Simulation summary

CuAl2 (I4/mcm), B migration by the interstitial mechanism, in the fastest direction, along [001], under 1 bar each of B2H6 and H2, as if the solution stayed dilute and no compound formed by RPBE + harmonic transition-state theory on rescaled r2SCAN geometries and vibrations (remark: not checked against measurements) => log10 permeability in atoms/(m·s) at 100 °C 11.2
Pca2_1 HfO$_{2}$ (100) slab in vacuum (6 cation layers), biaxially strained by -1.5%, bare surfaces, polar axis [001] by r2SCAN+rVV10 (remark: not checked against measurements) => polar displacement in the middle of the film as a fraction of the bulk value, along the bulk displacement direction 87 %, absolute in-plane polar displacement of the cations with respect to the anions at mid-film 0.267 Å, magnitude of the relative cation–anion displacement along the surface normal in the middle of the slab 0.000 Å
α-cristobalite SiO$_{2}$(101) surface with 4.9 single silanols/nm², etch step (*O)Si(OH)3 + HCOOH(g) → *OH + Si(OCHO)(OH)3(g) (HCOOH breaking the last Si-O back bond; once the site has reacted with 2 H2O), simulation box with 1.63 nm² in-plane area by r2SCAN+rVV10 (remark: this method missed its lab check on barriers) => energy barrier from the adsorbed reactants to the transition state 1.73 eV, transition-state energy minus the sum of the isolated reactant energies 0.85 eV, reverse barrier height measured from the adsorbed product state 1.20 eV, overall energy barrier (largest increase from any state to a subsequent one, including desorption) 1.77 eV
gaseous WH2Cl⁺, triplet, cation of: chlorodihydridotungsten by PBE0-D3(BJ)//ωB97X-D3(BJ) => quintet–triplet electronic energy gap (E$_{Q}$ − E$_{T}$) 0.22 eV
isolated Cr adatom on the clean, Ti-terminated TiN(111) surface by rev-vdW-DF2 (remark: the program warned about an electronic state) => nearest-neighbour distance to Ti at the saddle point for the most facile hop 2.58 Å, saddle-point height over the outermost atom of the clean surface, lowest-energy hopping path 2.07 Å, net Bader charge at the saddle point of the lowest-energy hopping path -0.35 e, magnitude of the adatom's Hirshfeld magnetic moment (spin only) at the easiest hop's transition state 3.92 Bohr magnetons
CH$_{3}$C(CH$_{2}$)(CH$_{3}$)NH$_{2}$* → CH$_{3}$C(CH$_{2}$)CH$_{3}$* + NH$_{2}$* on Cu(111) by harmonic transition-state theory on r2SCAN+rVV10//rev-vdW-DF2 (remark: the same calculation in rev-vdW-DF2 missed its lab check on barriers) => log₁₀ of the forward rate constant k$_{f}$ (s⁻¹) at 200 °C 2.6, log₁₀ of the forward rate constant k$_{f}$ (s⁻¹) at 300 °C 4.7, log₁₀ of the forward rate constant k$_{f}$ (s⁻¹) at 400 °C 6.2, log10 of the site-normalized backward rate constant in s⁻¹ at unit coverages, 300 °C 2.7
the reaction NiCp2* → Ni(cyclo[CCHCHCHCH])(Cp)* + H* on Si-terminated NiSi2(111) by harmonic transition-state theory on rev-vdW-DF2 (remark: this method missed its lab check on barriers) => log₁₀ of the forward rate constant k$_{f}$ (s⁻¹) at 200 °C 4.1, log₁₀ of the forward rate constant k$_{f}$ (s⁻¹) at 300 °C 5.9, log₁₀ of the forward rate constant k$_{f}$ (s⁻¹) at 400 °C 7.2, log10 of the site-normalized backward rate constant in s⁻¹ at unit coverages, 300 °C -4.5, reactive sticking coefficient at 300 °C (log10) -2.6
a-Si$_{3}$N$_{4}$ surface bearing 4.3 NH$_{2}$ groups and 4.3 NH groups per nm², reaction N-H* + RuCpEt(CO)2 → N-RuEt(CO)2* + CpH (RuCpEt(CO)2 = dicarbonyl(cyclopentadienyl)(ethyl)ruthenium) at a full inhibitor layer of acetic acid (bound by AcOH + NH2* → C2H3O2* + NH3; 4.3 per nm²), 1.16 nm² of surface per supercell by HSE06-D3(BJ)//r2SCAN+rVV10 (remark: not checked against measurements; its edge-sharing tetrahedra may be unusually reactive; one patch of a glass that a learned potential made; the slab has a lower form) => transition-state level, with the zero of energy at the separated reactants 2.15 eV, E$_{a}$ from the adsorbed state 2.98 eV, change in transition-state energy on inhibition, inhibited minus uninhibited, most favourable site on each surface 1.34 eV, reaction energy to the adsorbed products, relative to the separated reactants 1.29 eV, ΔE$_{r}$ for non-interacting reactants going to non-interacting products 1.57 eV
4H-SiC (P63mc), B migration by the vacancy mechanism, path: the lowest for long-range travel within one plane, on Si's site, paired with a vacancy of Si, charge -2 by r2SCAN (remark: a rival form or path lies close; the pair may not be bound; not checked against measurements) => volume of migration, defined as +∂E$_{m}$/∂p -0.3 Å^3
wurtzite GaN (P63mc), Ge on N's site, net spin 0 μB at charge +5 and 1 μB at charge +4, in a metastable form at charge +4 by r2SCAN (remark: it has rearranged away from the named sites; the same atoms are lower as another defect; one charge is never the lowest (negative U); an unsure charge correction; such barriers missed their lab check, and real ones can be far lower) => classical hole-capture energy barrier from the crossing of the configuration-coordinate curves, initial charge +4 0.31 eV
O-site Cl in amorphous In-Ga mixed oxide ([In]:[Ga] = 3:1), site: O, original bonds: O–Ga 1.84 Å, O–Ga 1.88 Å, O–In 2.18 Å by HSE06 (relaxed in HSE06) (remark: a learned potential made the glass; not checked against measurements; one site in one model) => O-vacancy filling reaction energy vs. ½Cl$_{2}$ (q$_{empty}$ = 0, q$_{filled}$ = +1, E$_{F}$ at CBM, favorable below zero) -1.71 eV, O-vacancy filling reaction energy vs. ½Cl$_{2}$ (q$_{empty}$ = +2, q$_{filled}$ = +1, E$_{F}$ at CBM, favorable below zero) -1.52 eV
diamond cubic Si, V$_{\mathrm{Si}}$–Sn$_{\mathrm{Si}}$ complex, charge -1, spin 1/2, about C2h symmetry, nucleus: Sn with 6 Si at 2.81 to 2.84 Å, part of the defect, 2.84 Å from the atom with the most spin by HSE06 (remark: sensitive to the k-mesh; rough, as it's sensitive to the k-mesh; the isotropic part lacks core polarization) => isotropic component of the tin-119 hyperfine tensor 428 MHz, axial component b of the tin-119 hyperfine tensor (A∥ = A$_{iso}$ + 2b) -34.0 MHz
free-standing (110) film of 11 cation layers cut from zinc blende (F-43m) ZnO, orientation given in the axes of a 4.5 × 4.5 × 4.5 Å cell, both faces clean by r2SCAN on r2SCAN+rVV10 geometries (remark: not checked against measurements) => surface energy σ (mean of both faces) 1.16 J/m², total energy minus that of bulk wurtzite (B4, P63mc) 209.1 meV per cation, energy of the crystal that it was cut from relative to the bulk wurtzite (P63mc) phase 17.6 meV per cation, absolute value of the vacuum-level discontinuity across the film 0.01 eV
SiO2 on Si(001) (model 3), Si atom (bonded to 1 H at 1.48 Å, 1 O at 1.75 Å and 2 Si at 2.29 to 2.33 Å; bonded to the added H; 1.8 Å into the Si from the interface) at a regular Si-Si bond with added H (charge +1; 1.1 Å into the Si from the interface) in a stack by HSE06 ΔSCF (remark: atoms' shifts narrowly missed their lab check; one small model of the interface; the named bond stays whole, and another breaks; the frozen core made Si's shifts 12% too large in test molecules) => Si 2p CLS vs. the average BE inside defect-free Si 1.46 eV
Rh(CH3C(O)CHC(CH2)O)(acac)2 adsorbed on Rh(111), acac: acetylacetonate by rev-vdW-DF2 (remark: this method missed its lab check) => formation energy referenced to solid Rh and gas-phase CH$_{4}$, H$_{2}$O and H$_{2}$ 13.60 eV
cubic GaAs, Ni$_{\mathrm{Ga}}$ center, q = -1, 2 unpaired spins by PBEsol (remark: its small supercell probably lowers the symmetry; from a small supercell, whose images affect the defect strongly; sensitive to a small gap between the defect's levels) => stretching force constant between nickel and each of its 4 nearest arsenic atoms 5.7 eV/Å²
TiAl$_{3}$ (I4/mmm) by r2SCAN => bulk modulus K 115 GPa; vs observed: TiAl3 (tI8, I4/mmm): bulk modulus 105.6 GPa (polycrystal, average of single-crystal constants)
gas-phase reaction SiCl3(CH2CH2CH3) + SiH3NHSiH3 → SiCl2(N(SiH3)2)(CH2CH2CH3) + HCl, second reactant: a molecular model of an imide bridge; surface modeled: silicon nitride by ωB97X-D3(BJ) => ΔS$_{r}$(T = 298 K, P = 1 bar) -51.6 J/(mol K), change in zero-point energy on reaction -6.4 kJ/mol
reaction LaBr$_{2}$⁺(g) → LaBr(g) + Br⁺(g) by ωB97M-V//ωB97X-D3(BJ) (remark: not checked against measurements; a ground state's spin is unsure; spin-contaminated) => ΔE$_{diss}$(0 K) 10.28 eV
Cl⁻ + CFCl$_{2}$⁺ ion-pair channel of gas-phase CFCl$_{3}$ under electron impact by B2GP-PLYP-D3(BJ)//ωB97X-D3(BJ) (remark: not checked against measurements) => 0 K thermochemical threshold energy 7.75 eV
the aqueous equilibrium [Ga(H2O)6]³⁺ + C2O4²⁻ ⇌ [Ga(C2O4)(H2O)4]⁺ + 2 H2O, ligand, in any protonation state: oxalate by r2SCAN-D4/SMD//B3LYP-D4 with no outer waters (remark: the same calculation in ωB97M-V/SMD missed its lab check; the method's mean absolute error on like measurements is 8.8 log units) => log10 of the stability constant at 25 °C 24.3
Ti_Al defect 2.1 Å beneath the Al/Ru-terminated (110) surface of RuAl by RPBE on rescaled rev-vdW-DF2 geometries (remark: the same calculation in rev-vdW-DF2 missed its lab check on pure metals) => energy to replace one aluminum atom with titanium using the elemental solids as reservoirs -0.60 eV, E$_{seg}$ (vs. equivalent site 4.2 Å deep, negative when this site is preferred) -0.03 eV
am-InGaZnO$_{4}$, In atom (with a share of the trapped electrons; neighbours O at 2.09 and 2.35 Å; nearest metal Zn at 2.77 Å; 1.39 Å from the defect) at an O vacancy (charge 0; the missing O was bonded to 2 In and 2 Zn; nearest metals In at 1.4 Å, Zn at 1.8 Å, In at 2.4 Å, Zn at 2.8 Å and In at 3.8 Å) by r2SCAN (remark: such values missed their lab check, which had only other elements; a learned potential made the glass) => C_Q(¹¹⁵In) -588 MHz, quadrupolar asymmetry parameter η$_{Q}$ 0.48
amorphous In-Ga-Zn oxide (In:Ga:Zn = 1:1:4), Zn atom (bonded to 4 O at 1.92 to 2.08 Å), defect-free, quenched sample 1 by r2SCAN (remark: such values missed their lab check; a learned potential made the glass) => ⁶⁷Zn NQCC (C_Q) 27.0 MHz, quadrupolar asymmetry parameter η$_{Q}$ 0.41
fluorinated α-Al$_{2}$O$_{3}$(0001) with 15.3 F/nm², ligand transfer F* + Ga(CH3)3 → CH3* + GaF(CH3)2, which hands CH3 to a top Al atom (originally bonded to 3 O and 3 F), periodic surface cell, 1.37 nm² in area by RPBE//r2SCAN+rVV10 (remark: r2SCAN+rVV10 missed its lab check on barriers) => intrinsic activation energy (relative to the adsorbed reactant) 1.91 eV, relative energy of the transition state, with the separated reactants as zero 2.16 eV
amorphous ternary oxide containing indium and gallium in a mole ratio of 1 to 2, O atom (bonded to 2 In and 2 Ga at 1.89 to 2.24 Å), quenched sample no. 2, free of defects by HSE06 on r2SCAN geometries (remark: such values missed their lab check; a learned potential made the glass; the sign means little, as η is near 1) => ¹⁷O quadrupolar coupling constant C_Q 2.41 MHz
bulk NiCl2 (R-3m), etch reaction NiCl2(s) + HBr(g) → NiClBr(g) + HCl(g) by r2SCAN+rVV10 => overall reaction energy per atom removed 2.46 eV
Al3Sc (Pm-3m), Li on Sc's site, rich limits set by the pure elements or spontaneous vacancies, ignoring other compounds by optB86b-vdW on r2SCAN geometries (remark: not checked against measurements) => Li impurity formation energy in the Al-rich limit, referenced to bulk Li -0.32 eV, Li impurity formation energy in the Sc-rich limit, referenced to bulk Li 1.59 eV
zinc-blende CdS, C$_{\mathrm{Cd}}$ center, Δμ$_{i}$ = 0 for all elements, relative to the elemental phases by r2SCAN with HSE06 band edges (remark: not checked against measurements) => ΔH$_{f}$ (E$_{F}$ = E$_{VBM}$ + E$_{g}$/2) 5.72 eV, lowest-formation-energy charge state at midgap 1 e
the 180° domain wall on (010) in polar orthorhombic (Pca21) Zr0.75Hf0.25O2, with the tetragonal pattern reversed and the polar layers in register, which is locally Pbca, cations ordered with one Hf in each 12-atom cell by PBEsol (remark: not checked against measurements) => γ$_{DW}$ -20.4 mJ/m², domain-wall propagation barrier for one step of the whole wall, O crossing the cation plane 209.9 mJ/m², change in P across the wall, with O moving through the cation plane 133.2 μC/cm²
Au(100) + 8.9 Br/nm² (adsorbed on the bare surface), periodic surface cell, 1.34 nm² in area by RPBE//r2SCAN+rVV10 (remark: a rebuilt layer, which a real surface needn't reach; r2SCAN+rVV10 missed its lab check on level shifts) => vacuum level relative to the Fermi level 5.87 eV, Δφ vs. the unmodified surface 1.02 eV
Co grown pseudomorphically on Pd(110), 3 monolayers by r2SCAN+rVV10 (remark: the slab's magnetism may be an artefact; two layers have merged into one denser, buckled layer) => vacuum level relative to the Fermi level 4.85 eV, minimum interatomic distance between the first monolayer and substrate Pd 2.49 Å, atoms-in-molecules (AIM) charge per atom of the first layer 0.28 e, unsigned Hirshfeld spin moment per atom in the outermost layer 2.04 Bohr magnetons, top-layer ε$_{d}$ relative to E$_{F}$ -1.99 eV